Calculated properties

Q: What does mBEEF give for the Bi_In defect in cubic InPd3 in Pm-3m, no. 221 (1 of 8 replaced) (remark: doubtful: it includes the strain energy of another functional's geometry)?
A: The substitution energy is 0.47 eV.

Task: estimate the DFT-r2SCAN result for the Cr_Mo defect (next to 4 Mo and 4 Nb) in rhombohedral Mo4Nb2W in R3m, no. 160 (1 of 16 replaced) (remark: doubtful: a missing or small moment may come from starting with too little spin, or none).
Answer: substitution energy 0.75 eV

Task: estimate the DFT-r2SCAN result for the Bi_Sn defect (site 2 of 4) in trigonal S6Se4Sn4Ta in P3m1, no. 156 (1 of 12 replaced) (remark: doubtful: it includes the strain energy of another functional's geometry).
Answer: substitution energy 1.33 eV

Task: estimate the DFT (LDA) result for the Ta_Zr defect in orthorhombic FNbO4Zr in P2221, no. 17 (1 of 4 replaced) (remark: doubtful: it includes the strain energy of another functional's geometry).
Answer: substitution energy 3.26 eV